Calculated properties

crystal; space group; system; theory; remark; result
a-Al2O3 with a surface OH coverage of 7.2 per nm²; -; "reaction O-[C5H15N2Si]* + MoO2Cl2 → O-MoO2Cl* + [C5H15N2Si]Cl at a full inhibitor layer of tris(dimethylamino)(methyl)silane (bound by SiMe(NMe2)3 + H* → SiC5H15N2* + C2H7N; 1.8 per nm²), less one molecule per cell,, 1.11 nm² cell, gas at 10 Pa"; transition-state theory on r2SCAN+rVV10; "not checked against measurements; an unconfirmed saddle; one patch of a glass that a learned potential made; the slab has a lower form; with estimated vibrations"; "log10 of the site-normalised net rate (s⁻¹) at 250 °C, parallel reactions not considered 1.9; log10 of the site-normalised net rate (s⁻¹) at 400 °C, parallel reactions not considered 1.9; log10 of the site-normalised net rate (s⁻¹) at 550 °C, parallel reactions not considered 1.5"
SiO2/Si(001) interface (model 3); -; Si dangling bond (backed by three Si, a model of the Pb1 centre) with added H near the interface, 1.1 Å into the Si from interface 1; r2SCAN; "one site in one model; a lower structure may be missing; the same calculation in HSE06 missed its lab check"; "binding energy E_b (> 0 if bound) with respect to the H interstitial 8.3 Å deep in Si, for E_F at the Si VBM 2.06 eV; binding energy E_b vs. H_i located 8.3 Å into the Si (E_F at mid-gap of Si, positive = bound) 2.43 eV; binding energy E_B in the n-type limit (E_F at the Si CBM, reference: H interstitial 8.3 Å into the Si, positive means bound) 2.38 eV"
two-atom system of uncharged Al and Re in free space; -; lowest electronic state found, head-on collision, by centre-of-mass energy; scalar-relativistic PBE0; "not checked against measurements; lacks spin-orbit coupling, which matters here"; "minimum approach distance at an energy of 1 eV 1.857 angstrom; minimum approach distance at an energy of 3 eV 1.747 angstrom; minimum approach distance at an energy of 10 eV 1.547 angstrom; minimum approach distance at an energy of 30 eV 1.307 angstrom; minimum approach distance at an energy of 100 eV 1.029 angstrom"
tetragonal Cl4OW; I4; -; RPBE//rev-vdW-DF2; "not checked against measurements; has imaginary modes"; formation enthalpy at 298 K in the harmonic approximation, referenced to solid W, O2 gas at 1 bar and Cl2 gas at 1 bar -1.106 eV/atom
amorphous InGaZnO4; -; O atom (neighbours Ga at 1.90 Å (which has 4 O), In at 2.24 Å (5 O), In at 2.25 Å (6 O), In at 2.37 Å (5 O)), defect-free, quenched sample 3, 1 eV broadening, energy scale calibrated to ZnO's measured peak; r2SCAN with half a core hole; "such values missed their lab check; a learned potential made the glass"; "onset energy of the oxygen K-edge NEXAFS spectrum at the 0.25 Mb level 531.77 eV; O K-edge absorption centroid position in the 528–548 eV window 538.35 eV; position of the 1st of 3 absorption peaks at the O K edge 534.0 eV; O K-edge NEXAFS peak energy (2nd peak out of 3) 538.5 eV; energy position of peak 3 of 3 in the O K-edge absorption spectrum 545.6 eV"
diamond cubic Si; Fd-3m; interstitial Al, charge +1, no free-carrier scattering, 1e20 defects/cm³; PBEsol (partly with r2SCAN force constants) + T-matrix and Boltzmann transport; "the same calculation in r2SCAN missed its lab check on dopants that give free carriers; from a small supercell, whose images affect the defect strongly"; "κ_L at 200 K 141 W m⁻¹ K⁻¹; κ_L at 400 K 65.4 W m⁻¹ K⁻¹; κ_L at 600 K 43.4 W m⁻¹ K⁻¹"
Si–H oxidation reaction between Si(OH)F2-H and CH3C(O)OOH in water; -; 3 further explicit waters, etchant at 1 mol/L, multistep oxidation; PBE0-D3(BJ)/SMD//B3LYP-D4; "this method missed its lab check; the change with temperature is unreliable"; log10 k (Eyring, per bond, k in s⁻¹, 80 °C, 1 M etchant) 0.7
the aqueous oxidation of the Ge-Si bond of GeH(OH)2-SiH3 (a cluster model of SiGe) by HO2⁻; -; 3 further explicit waters, etchant at 1 mol/L, multistep oxidation; r2SCAN-D4/SMD//B3LYP-D4; this method missed its lab check; "ΔG(separated reactants → reactant complex) at 25 °C 2.6 kJ mol⁻¹; free energy of the Si–O bond-forming transition state TS1 relative to the isolated reactants at 25 °C 15.2 kJ mol⁻¹; ΔG(INT) vs. separated reactants (bond intact, 25 °C) -0.4 kJ mol⁻¹; Gibbs energy of the second transition state relative to the separated reactants (Ge-O forms, Ge-Si breaks and O-O breaks, 25 °C) -7.0 kJ/mol; Gibbs energy ΔG of the post-reactive complex relative to the reactants at infinite separation (25 °C) -465.2 kJ mol⁻¹"
gaseous HN(CH3)2; -; 10 Pa in 100 Pa of N2; unimolecular rate theory on ωB97M(2)//PBE0-D3(BJ); the same calculation in ωB97M-V missed its lab check on main-group rates; "log10 of the upper limit to the total single-step unimolecular decomposition rate in s⁻¹ at 100 °C -29.4; log10 of the upper limit to the total single-step unimolecular decomposition rate in s⁻¹ at 200 °C -19.3; log10 of the upper limit to the total single-step unimolecular decomposition rate in s⁻¹ at 300 °C -12.8; log10 of the upper limit to the total single-step unimolecular decomposition rate in s⁻¹ at 400 °C -8.4; minimum possible temperature for the overall single-step unimolecular decomposition rate to reach 0.01 s⁻¹ 645 °C"
α-quartz SiO2; P3221; Cr on Si's site, charge 0, spin 1, about C2 symmetry, nucleus: O with 2 Si at 1.61 to 1.62 Å, 3.53 Å from the atom with the most spin, mean of 2 alike; HSE06; -; "principal component of A(¹⁷O) with the smallest absolute value -0.23 MHz; principal component of A(¹⁷O) with the second-largest magnitude -0.26 MHz; largest-magnitude principal value of the ¹⁷O hyperfine tensor -1.09 MHz; core-polarisation term of the isotropic ¹⁷O HFCC 0.04 MHz"
gaseous Hf(NEtMe)4; -; name: tetrakis(ethylmethylamido)hafnium (TEMAH); PBE0-D3(BJ)//ωB97X-D3(BJ); not checked against measurements; "IE_v 6.93 eV; ionization energy (adiabatic) 6.66 eV"
the gas-phase reaction Co(SiH3)(CO)4 → Co(SiH3)(CO)3 + CO; -; -; PBE0-D3(BJ); -; "length of the Co-C bond to the dissociating ligand before dissociation 1.773 angstrom; total Wiberg-Mayer bond index to the leaving ligand 0.69; relaxed force constant of the cleaved bond, before cleavage 292 N/m; Bader charge of the leaving ligand in the reactant -0.09 e; ΔE_elec for dissociation into unrelaxed fragments 217 kJ mol⁻¹"
monoclinic P21/c ZrO2 co-doped with Y (12.5%) and Ta (12.5%) on the cation sublattice; -; stress-free, one quasi-random Zr24Y4Ta4O64 cell; r2SCAN+rVV10; -; "average dynamical charge of Y, Born (transverse) 3.96 e; average dynamical charge of Zr, Born (transverse) 5.31 e; average dynamical charge of Ta, Born (transverse) 6.31 e; average dynamical charge of O, Born (transverse) -2.63 e"
CH3CHCH2_ads on iridium (211); -; -; optB88-vdW//rev-vdW-DF2; the same calculation in rev-vdW-DF2 missed its lab check; "adsorption energy E_ads (negative = bound) -1.96 eV; formation energy ΔE_f with respect to gaseous CH4 and H2 0.84 eV"
[WO3(OH)]⁻ + C4H6O6 = [WO2(C4H4O6)(OH)]⁻ + H2O (aqueous); -; ligand, in any protonation state: L-tartrate; ωB97M-V/C-PCM//B3LYP-D4 with no outer waters; not checked against measurements, and ωB97M-V/SMD's mean absolute error on binding constants is 8.1 log units; logarithmic equilibrium constant log K at 25 °C 9.8
elementary step SiH2F2* + * → SiH2F* + F* on Mo(110); -; -; RPBE//rev-vdW-DF2; not checked against measurements; energy of reaction with all species adsorbed separately 0.09 eV